Calculations on the (101) surface plane of Co4LaCaGe4 (space group P4/mmm) (7.4 Å thick layer) with HSE (remark: doubtful: it includes the strain energy of another functional's geometry) yield a specific surface energy of 1.6 J m-2.

With HISS, we obtain for the (001) surface plane of Ir6TiMg5 (space group Immm) (13.0 Å thick layer) (remark: doubtful: it includes the strain energy of another functional's geometry) a specific surface energy of 1.9 J m-2.

Calculations on the (100) surface plane of Ga2InAs2Sb (space group I-4m2) (10.5 Å thick layer) with GGA-PBEsol yield a specific surface energy of 0.6 J m-2.

With GGA-PBEsol, we obtain for the (110) surface plane of Ni3Cs2Te4 (space group Fmmm) (8.5 Å thick layer) a specific surface energy of 0.6 J m-2.

Calculations on the (11-20) surface of RhAl3 (space group P63/mmc) (8.5 Å film) with r2SCAN+D3(BJ) yield a specific surface energy of 1.6 J m-2.

With PET-OMat-S (machine-learned potential), we obtain for the (010) surface plane of MnCrY2O6 (space group P21/c) (11.3 Å thick layer) (remark: not the ground state) a specific surface energy of 1.2 J m-2.

With optB88-vdW, we obtain for the (11-20) surface plane of MoTaN2 (space group P-6m2) (4.3 Å thick layer) (remark: doubtful: it includes the strain energy of another functional's geometry) a specific surface energy of 2.9 J m-2.

Calculations on the (100) surface plane of GaAgSc (space group Immm) (4.5 Å thick layer) with HSE (remark: doubtful: it includes the strain energy of another functional's geometry) yield a specific surface energy of 1.2 J m-2.

Calculations on the (110) surface plane of InNiRuZr (space group F-43m) (6.7 Å thick layer) with MACE-MPA-0 (machine-learned potential) yield a specific surface energy of 1.4 J m-2.

With GAM, we obtain for the (11-20) surface of Ga2AlB2As5 (space group R3m) (5.6 Å film) (remark: doubtful: it includes the strain energy of another functional's geometry) a specific surface energy of 0.3 J m-2.

With rev-vdW-DF2, we obtain for the (010) surface plane of HfSb2 (space group Pnnm) (11.2 Å thick layer) (remark: doubtful: it includes the strain energy of another functional's geometry) a specific surface energy of 1.0 J m-2.

Calculations on the (101) surface plane of Ga3Nb5 (space group I4/mcm) (9.0 Å thick layer) with BEEF-vdW (remark: doubtful: it includes the strain energy of another functional's geometry) yield a specific surface energy of 2.2 J m-2.

With vdW-DF2, we obtain for the (11-20) surface plane of ordered In0.75Ga0.25P0.5Sb0.5 (space group R3m) (10.8 Å thick layer) (remark: doubtful: it includes the strain energy of another functional's geometry) a specific surface energy of 0.4 J m-2.

Calculations on the (001) surface of BaCuBSe3 (space group C2/m) (14.1 Å film) with vdW-DF yield a specific surface energy of 0.2 J m-2.

Calculations on the (010) surface of NiV2O6 (space group Amm2) (10.7 Å film) with mBEEF (remark: doubtful: it includes the strain energy of another functional's geometry) yield a specific surface energy of 0.5 J m-2.

With r²SCAN, we obtain for the (010) surface of RbGaP (space group C2/m) (5.9 Å film) a specific surface energy of 0.4 J m-2.

Calculations on the (11-20) surface plane of InZn2Sb2 (space group P-3m1) (6.5 Å thick layer) with r²SCAN yield a specific surface energy of 0.5 J m-2.

Calculations on the (11-20) surface plane of PbKP (space group P63mc) (4.1 Å thick layer) with r2SCAN+SOC (remark: doubtful: it includes the strain energy of another functional's geometry) yield a specific surface energy of 0.4 J m-2.

Calculations on the (110) surface of Y5CuGa4 (space group P4/mmm) (9.8 Å film) with HSE (remark: doubtful: it includes the strain energy of another functional's geometry) yield a specific surface energy of 1.1 J m-2.

Calculations on the (100) surface plane of Pb3SSeTe (space group C2/m) (6.5 Å thick layer) with SevenNet-0 (machine-learned potential) yield a specific surface energy of 0.3 J m-2.

With GGA-PBEsol, we obtain for the (11-20) surface of CaPtP (space group P63/mmc) (8.0 Å film) a specific surface energy of 1.3 J m-2.

Calculations on the (010) surface of Sb3Te2Se2 (space group C2/m) (10.7 Å film) with optB88-vdW (remark: doubtful: it includes the strain energy of another functional's geometry) yield a specific surface energy of 0.5 J m-2.

Calculations on the (11-20) surface plane of ordered TaW0.5Mo0.5C2 (space group P3m1) (4.4 Å thick layer) with HSE (remark: doubtful: it includes the strain energy of another functional's geometry) yield a specific surface energy of 3.4 J m-2.

Calculations on the (010) surface plane of ordered Sc0.5Ga0.25Al0.25N (space group C2/m) (6.1 Å thick layer) with MACE-MPA-0 (machine-learned potential) yield a specific surface energy of 1.9 J m-2.